DFT results

HSE06 ΔSCF on r²SCAN geometries predicts that a Ga atom (neighbours O at 1.81, 1.82, 1.89 and 1.95 Å; nearest metal In at 3.16 Å; 2.56 Å from the defect) at interstitial H (charge +1; as a hydroxyl; nearest metals Ga at 2.4 Å, Ga at 2.5 Å, Ga at 2.6 Å, In at 2.8 Å and Ga at 2.8 Å) in amorphous In-Ga oxide (In:Ga = 1:5) (remark: not checked against measurements; a learned potential made the glass; without the cell's charged background, about 0.2 eV higher per unit of positive charge) has a core-level Ga 2p binding-energy shift (relative to its element's mean in the defect-free film) of 0.39 eV. HSE06 ΔSCF on r²SCAN+rVV10 geometries predicts that a Co atom (bonded to 7 C, and to Zr of the surface) of intact adsorbed CoCp(CO)2 on bare monoclinic ZrO2(-111) (coverage 0.75 per nm²) (remark: not checked against measurements; less sure, as electrons probably drifted into a level that the hole pulls down; less sure for a transition metal in a compound) has a core-level Co 2p3/2 binding-energy shift (relative to Co bonded to 7 C in gaseous CoCp(CO)2) of -1.30 eV. PBEsol predicts that Bi_2/θ-TaN(0001):NH (1 ML, on the next N sites) (most stable of the structures adsorbed flat) (remark: an idealized termination) has a shortest Bi-Bi distance within the cluster of 2.66 Å, a shortest distance to a surface H atom of 2.71 Å, a net Bader charge on the cluster of -0.09 e, a net Hirshfeld spin moment on the cluster of 0.0 μB and an adhesion energy against the free cluster frozen in this shape (positive if bound) of 0.31 eV. r²SCAN ΔSCF on r²SCAN+rVV10 geometries gives a C atom (in C4H12NSi; bonded to 3 H and C; one of 2 alike) of the adsorbed product of the step O-H* + SiH2(NEt2)2 → O-SiH2(NEt2)* + HNEt2 on OH/H-terminated Si(100)-(2×1) (one of each per dimer, all OH on the same side of the dimer row) (θ = 0.85 nm⁻²) (remark: not checked against measurements; the surface is metastable, as it has a lower form; the product may have lower forms) a core-level C 1s binding-energy shift (relative to C bonded to 3 H and C in gaseous SiH2(NEt2)2) of -0.48 eV, an initial-state part of the C 1s shift (relative to C bonded to 3 H and C in gaseous SiH2(NEt2)2) of 0.49 eV and a final-state (screening) part of the C 1s shift (relative to C bonded to 3 H and C in gaseous SiH2(NEt2)2) of -0.97 eV. r²SCAN+rVV10 gives the reaction NH3(g) + H* → NH2* + H2(g) (exchange with a surface group; the molecule's H atom bonds to the surface group's H atom, and the rest of the molecule stays on the surface) at a surface In atom on otherwise unpassivated InN(10-10) surface (lateral cell area of 1.61 nm²) a H-H distance at the transition state (a bond that the reaction forms) of 0.77 Å, a N-H distance at the transition state (a bond that the reaction breaks) of 2.19 Å, a In-H distance at the transition state (a bond that the reaction breaks) of 2.34 Å and a lower bound on the transition state's imaginary frequency of 169 cm-1. HSE06 gives a silver-on-gallium substitution in beta-Ga₂O₃ (charge 0, spin 1, on the Ga site with 6 O at a mean 2.00 Å, about Cs symmetry, nucleus: Ga with 6 O at 1.93 to 2.09 Å, 3.13 Å from the atom with the most spin, mean of 2 alike) a quadrupole coupling eQVzz/h of ⁶⁹Ga of 12.4 MHz, a field-gradient asymmetry η of 0.20, a net spin on the atom (in its Voronoi cell) of -0.003 electrons, a net s spin on the atom (in its PAW sphere) of -0.002 electrons and a net p spin on the atom (in its PAW sphere) of -0.002 electrons. RPBE on r²SCAN geometries gives vacancy-assisted bismuth migration in NV [P-6m2] (substitutional on the N site, paired with V_N) (remark: not checked against measurements; a structure wasn't relaxed in its final electronic state; an upper bound; activation energies built on it missed their lab check) a migration barrier (in all three dimensions) of 3.89 eV and a top of the highest hop in which the guest moves (above the lowest guest-vacancy pair) of 1.53 eV. RPBE on r²SCAN+rVV10 geometries predicts that one Sn atom on a free-standing 1H-MoTe₂ sheet with an isolated Mo vacancy (remark: not checked against measurements; leaving the opening costs more) has a barrier to pass through the sheet from its deepest site of 1.77 eV. r²SCAN+rVV10 gives the band of the O-H stretch of OH bonded to Ga and In (2 modes per cell) at the reacting site before the step O-H* + AlMe3 → O-AlMe2* + CH4 on OH-terminated amorphous InGaZnO₄ (6.9 OH nm⁻²) (A_cell = 1.2 nm²) (remark: such values missed their lab check in r2SCAN+rVV10; one small patch, and a learned potential made the glass) a harmonic wavenumber of the band's lowest mode of 3772 cm-1, a harmonic wavenumber of the band's highest mode of 3804 cm-1, a harmonic wavenumber (as seen by a field normal to the surface) of 3794 cm-1 and a harmonic wavenumber (as seen by a field parallel to the surface) of 3782 cm-1. HSE06 ΔSCF on r²SCAN+rVV10 geometries gives a surface Hf atom (bonded to 6 O, and to O of the adsorbate; 1.2 Å below the adsorbate-free surface's top heavy atom) beside intact adsorbed HCOOH on clean monoclinic HfO₂(001) surface (θ = 0.95 nm⁻²) (remark: its lab check passed, but had no case like this; the surface is metastable, as it has a lower form; at best metastable, as a reacted form is lower; a bond of the surface opens; less sure for a transition metal in a compound) a core-level Hf 4f7/2 binding-energy shift (relative to the substrate's own line) of 0.14 eV. RPBE gives P on the Ru site at the coincidence interface between RuAl(110) and N-terminated TiN(111) (A = 1.64 nm² per solute, coincidence lattice of 13:21 surface meshes, azimuthal rotation 11.3°, TiN strained by 1.7% and -1.2%) (remark: not checked against measurements; an idealized interface, with no sites tried inside the TiN) a segregation energy from a substitutional site in bulk RuAl (negative if bound) (most stable site) of -1.16 eV. r²SCAN gives an In atom (bonded to 5 O; 2.23 Å from the defect) at an O vacancy holding two H (charge +2; as one H on metal and a hydroxyl; the missing O was bonded to 1 In and 2 Zn; nearest metals Zn at 1.9 Å, Zn at 2.0 Å, In at 2.2 Å, Zn at 2.7 Å and Zn at 3.1 Å) in amorphous In-Ga-Zn oxide (In:Ga:Zn = 5:1:6) (remark: such values missed their lab check, which had only other elements; a learned potential made the glass) a quadrupole coupling C_Q of ¹¹⁵In of -316 MHz and a field-gradient asymmetry η of 0.60. PBE0-D3(BJ)/SMD//B3LYP-D4 gives HF₂⁻ attack on the Ge-Ge bond of GeH-Ge in water, at a corner site of a ten-atom Ge cluster capped with H that models a Ge(111) surface (direct mechanism with no adduct intermediate, 3 additional explicit waters, etchant concentration 1 mol/L) (remark: this method missed its lab check) a Gibbs energy of the reactant complex relative to the separated reactants (25 °C) of 24.6 kJ/mol, a Gibbs energy of the intermediate relative to the separated reactants (with the bond broken and a new group on the center, 25 °C) of 145.6 kJ/mol, a Gibbs energy of the second transition state relative to the separated reactants (H transfer, 25 °C) of 149.7 kJ/mol and a Gibbs energy of the product complex relative to the separated reactants (25 °C) of 78.8 kJ/mol. HSE06 gives a gallium-on-aluminum substitution adjacent to a nitrogen-on-oxygen substitution in sapphire (Al₂O₃) (charge 0, spin 1/2, about C1 symmetry, nucleus: N with 1 Ga at 1.89 Å and 3 Al at 1.89 to 2.03 Å, part of the defect and with the most spin) a principal ¹⁴N hyperfine value (smallest in size) of -17.3 MHz, a principal ¹⁴N hyperfine value (middle in size) of -17.7 MHz, a principal ¹⁴N hyperfine value (largest in size) of 97.8 MHz and a core-polarization part of the isotropic ¹⁴N hyperfine coupling of -37.7 MHz. PBEsol ΔSCF on r²SCAN+rVV10 geometries predicts that a surface Ti atom (bonded to 5 N, and to Cl of the adsorbate; level with the adsorbate-free surface's top heavy atom; one of 2 alike) beside the adsorbed product of the step TiCl4 → TiCl3* + Cl* on bare TiN(100) (coverage 0.86 per nm²) (remark: its lab check passed, but had no case like this; not fully relaxed in its magnetic state; the product may have lower forms) has a core-level Ti 2p3/2 binding-energy shift (relative to the substrate's own line) of 0.10 eV. ωB97M(2) with measured sublimation enthalpies predicts that the reaction MoCp2Cl2(g) + 2 CH3CH2OH(g) → Mo(s) + 2 CpH(g) + 2 CH3CHO(g) + 2 HCl(g) (remark: the same calculation in ωB97M-V missed its lab check) has a reaction enthalpy at 298 K of 2.69 eV.